Calculated properties

With r²SCAN, we obtain for a neutral Cu-on-Ta antisite in TaCuGaAl [Pmmm] (32-atom cell) a mean outward shift of the defect site's first shell of neighbours of -0.053 Å and a largest shift of a host atom of 0.087 Å.